DFT results

When a Zn atom (bonded to 4 O; 3.19 Å from the defect) (the higher in coupling of 2 such) at an O vacancy holding two H (charge +2; as one H on metal and a hydroxyl; the missing O was bonded to 3 Zn; nearest metals Zn at 1.8 Å, Zn at 2.2 Å, Zn at 2.5 Å, Zn at 3.2 Å and In at 3.7 Å) in amorphous InGaZnO4 (cooled at 270 K/ps) is calculated with r2SCAN meta-GGA (remark: such values missed their lab check; a learned potential made the glass), the C_Q(⁶⁷Zn) is 25.1 MHz and the asymmetry ηQ of the quadrupole coupling tensor is 0.32.